{"formula": "Mo2W3C2P3", "sg": "P3m1", "case": "Ta dopant on a Mo site (site 2 of 2), x_Ta = 25%", "xc": "SCAN", "DOS near EF (about ±0.4 eV) [states/eV per atom]": 0.323}
{"formula": "ordered Ge1.5Si1.5C", "sg": "R3m", "case": "As dopant on a Si site (next to 3 C and 1 Si), 1 in every 12 substituted", "xc": "PBE", "DOS near EF (about ±0.4 eV) [states/eV per atom]": 0.132}
{"formula": "AuPt7", "sg": "Fm-3m", "case": "Pd dopant on a Pt site (next to 2 Au and 10 Pt), x_Pd = 3.57%", "xc": "PBEsol", "DOS near EF (about ±0.4 eV) [states/eV per atom]": 1.272}
{"formula": "Ga6N5As", "sg": "P3m1", "xc": "revPBE", "remark": "doubtful: the average over energy may be far from the value at the Fermi level itself, and can even change the other way", "DOS near EF (about ±0.4 eV) [states/eV per atom]": 0.122}
{"formula": "MoTaS3Se", "sg": "P3m1", "xc": "rev-vdW-DF2", "DOS near EF (about ±0.4 eV) [states/eV per atom]": 0.358}
{"formula": "fcc hafnium", "case": "neutral interstitial H, 27 atoms/cell", "xc": "LDA (VWN)", "DOS near EF (about ±0.4 eV) [states/eV per atom]": 1.368}
{"formula": "Sn2PbO3", "sg": "P21/m", "xc": "LDA", "DOS near EF (about ±0.4 eV) [states/eV per atom]": 0.035}
{"formula": "silver aluminum telluride", "sg": "R-3m", "xc": "PBE", "remark": "doubtful", "DOS near EF (about ±0.4 eV) [states/eV per atom]": 0.337}
{"formula": "TiZrCN", "sg": "P4/mmm", "case": "neutral Ti vacancy, 32-atom cell", "xc": "PBEsol", "DOS near EF (about ±0.4 eV) [states/eV per atom]": 0.243}
{"formula": "Ga4P3N", "sg": "P-43m", "xc": "LDA", "remark": "doubtful", "DOS near EF (about ±0.4 eV) [states/eV per atom]": 0.042}
{"formula": "Ti2GaAl", "sg": "Cmmm", "case": "neutral Ga vacancy, 32-atom cell", "xc": "r2SCAN", "DOS near EF (about ±0.4 eV) [states/eV per atom]": 0.784}
{"formula": "AlBSb2", "sg": "R3m", "xc": "PBEsol", "DOS near EF (about ±0.4 eV) [states/eV per atom]": 0.097}
{"formula": "Y3LaP4", "sg": "I4/mmm", "case": "neutral La-on-Y antisite defect (site 1 of 2), 32 atoms/cell", "xc": "PBE", "DOS near EF (about ±0.4 eV) [states/eV per atom]": 0.127}
{"formula": "Ta3B4", "sg": "Immm", "case": "neutral B monovacancy (9-fold site), 35 atoms/cell", "xc": "r2SCAN", "DOS near EF (about ±0.4 eV) [states/eV per atom]": 0.235}
{"formula": "Sn2Si4C5Ge", "sg": "P3m1", "case": "neutral Sn monovacancy (site 2 of 2), 36 atoms/cell", "xc": "LDA", "DOS near EF (about ±0.4 eV) [states/eV per atom]": 0.164}
{"formula": "Sn3Ag12Sb", "sg": "Pmm2", "case": "Mg dopant on an Ag site (site 3 of 8), x_Mg = 4.17%", "xc": "PBEsol", "DOS near EF (about ±0.4 eV) [states/eV per atom]": 0.251}
{"formula": "NbMoSe4", "sg": "P-6m2", "case": "neutral Se vacancy (next to 3 Mo), 24-atom cell", "xc": "GFN1-xTB (tight binding)", "remark": "doubtful: it relaxed to a cell whose proportions differ from the given one's by over 8%", "DOS near EF (about ±0.4 eV) [states/eV per atom]": 0.645}
{"formula": "hcp Au", "sg": "P63/mmc", "case": "neutral B interstitial, 36-atom cell", "xc": "PBE", "DOS near EF (about ±0.4 eV) [states/eV per atom]": 0.288}
{"formula": "α-Sr2VO4", "sg": "I4/mmm", "xc": "PBEsol", "DOS near EF (about ±0.4 eV) [states/eV per atom]": 0.295, "spin polarization P close to the Fermi level [%]": 70.39, "maximum site-projected spin moment [Bohr magnetons]": 0.595}
{"formula": "HfZrTiN3", "sg": "C2", "case": "F substituting for N (site 2 of 3), 1 in 15", "xc": "PBE", "DOS near EF (about ±0.4 eV) [states/eV per atom]": 0.405}
{"formula": "Al3InC3", "sg": "P-6m2", "case": "neutral Al interstitial, 28 atoms/cell", "xc": "PBEsol", "DOS near EF (about ±0.4 eV) [states/eV per atom]": 0.146}
{"formula": "Ti3C2Si MAX phase", "case": "N dopant on a C site, x_N = 8.33%", "xc": "PBEsol", "DOS near EF (about ±0.4 eV) [states/eV per atom]": 0.310}
{"formula": "HfTiN2", "sg": "P4/mmm", "case": "O substituting for N (next to 2 Hf and 4 Ti), 1 in 16", "xc": "PBEsol", "DOS near EF (about ±0.4 eV) [states/eV per atom]": 0.382}
{"formula": "Mg3MnZn2O6", "sg": "P3m1", "xc": "r2SCAN", "remark": "not the ground state", "DOS near EF (about ±0.4 eV) [states/eV per atom]": 0.024, "spin polarization P close to the Fermi level [%]": 64.98, "maximum site-projected spin moment [Bohr magnetons]": 3.946}